## hexagonal CaMnTeO₆ (P6₃22)
r²SCAN+U results
formation energy: -2.04 eV per atom